First-principles data

* CaTaNi10 (space group Pmmm, No. 47): r2SCAN states at the Fermi level per eV per atom of its element (Ca 3d) 0.17, states at the Fermi level per eV per atom of its element (Ta 5d) 0.71, states at the Fermi level per eV per atom of its element (Ni 3d) 0.72
* Ba2Al2Sn5 (space group P4/mmm): r2SCAN states at the Fermi level per eV per atom of its element (Ba 5d) 0.34, states at the Fermi level per eV per atom of its element (Al 3p) 0.27, states at the Fermi level per eV per atom of its element (Sn 5s) 0.073, states at the Fermi level per eV per atom of its element (Sn 5p) 0.43
* ZrCo (space group Pnma, No. 62): r2SCAN states at the Fermi level per eV per atom of its element (Zr 4d) 0.44, states at the Fermi level per eV per atom of its element (Co 3d) 0.32
* Cs4Ag3CaF12 (space group Im-3m, No. 229): r2SCAN states at the Fermi level per eV per atom of its element (Ag 4d) 0.50, states at the Fermi level per eV per atom of its element (Ca 3d) 0.010, states at the Fermi level per eV per atom of its element (F 2p) 0.090
* Sr2Ag5Ga4 (space group Fmmm, No. 69): r2SCAN states at the Fermi level per eV per atom of its element (Sr 4d) 0.46, states at the Fermi level per eV per atom of its element (Ag 4d) 0.056, states at the Fermi level per eV per atom of its element (Ga 4s) 0.063, states at the Fermi level per eV per atom of its element (Ga 4p) 0.51
* GdCoB4 (space group Pbam, No. 55): r2SCAN states at the Fermi level per eV per atom of its element (Gd 5d) 0.063, states at the Fermi level per eV per atom of its element (Gd 4f) 0.009, states at the Fermi level per eV per atom of its element (Co 3d) 0.14, states at the Fermi level per eV per atom of its element (B 2p) 0.026
* SrMg3Al (space group P21/m): r2SCAN states at the Fermi level per eV per atom of its element (Sr 4d) 0.79, states at the Fermi level per eV per atom of its element (Al 3p) 0.70
* Zr6Rh5Zn (space group Immm): r2SCAN states at the Fermi level per eV per atom of its element (Zr 4d) 0.73, states at the Fermi level per eV per atom of its element (Rh 4d) 0.45, states at the Fermi level per eV per atom of its element (Zn 3d) 0.014
* MgGa2 (space group Cmmm, No. 65): r2SCAN states at the Fermi level per eV per atom of its element (Ga 4s) 0.11, states at the Fermi level per eV per atom of its element (Ga 4p) 0.31
* La2PtZn3Ga4 (space group P-4m2, No. 115): r2SCAN states at the Fermi level per eV per atom of its element (La 5d) 0.69, states at the Fermi level per eV per atom of its element (La 4f) 0.086, states at the Fermi level per eV per atom of its element (Pt 5d) 0.33, states at the Fermi level per eV per atom of its element (Zn 3d) 0.015, states at the Fermi level per eV per atom of its element (Ga 4s) 0.047, states at the Fermi level per eV per atom of its element (Ga 4p) 0.34
* Ba2PbPuS5 (space group Cmc2_1, No. 36): r²SCAN+rVV10 states at the Fermi level per eV per atom of its element (Ba 5d) 0.015, states at the Fermi level per eV per atom of its element (Pb 6s) 0.078, states at the Fermi level per eV per atom of its element (Pb 6p) 0.022, states at the Fermi level per eV per atom of its element (Pu 6d) 0.015, states at the Fermi level per eV per atom of its element (Pu 5f) 1.14, states at the Fermi level per eV per atom of its element (S 3p) 0.084
* Tc2As3 (space group P-1, No. 2): r2SCAN states at the Fermi level per eV per atom of its element (Tc 4d) 0.60, states at the Fermi level per eV per atom of its element (As 4s) 0.014, states at the Fermi level per eV per atom of its element (As 4p) 0.082
* Ag4AuZn4 (space group I4/mmm, No. 139): r2SCAN states at the Fermi level per eV per atom of its element (Ag 4d) 0.038, states at the Fermi level per eV per atom of its element (Au 5d) 0.062, states at the Fermi level per eV per atom of its element (Zn 3d) 0.005
* Ca2Pd3Sn (space group R-3m, No. 166): r2SCAN states at the Fermi level per eV per atom of its element (Ca 3d) 0.15, states at the Fermi level per eV per atom of its element (Pd 4d) 0.12, states at the Fermi level per eV per atom of its element (Sn 5s) 0.059, states at the Fermi level per eV per atom of its element (Sn 5p) 0.24
* La2Co (space group R-3m, No. 166): r2SCAN states at the Fermi level per eV per atom of its element (La 5d) 1.13, states at the Fermi level per eV per atom of its element (La 4f) 0.097, states at the Fermi level per eV per atom of its element (Co 3d) 0.26
* Fe3Co3Ni2 (space group Immm, No. 71): r2SCAN states at the Fermi level per eV per atom of its element (Fe 3d) 0.26, states at the Fermi level per eV per atom of its element (Co 3d) 0.20, states at the Fermi level per eV per atom of its element (Ni 3d) 0.65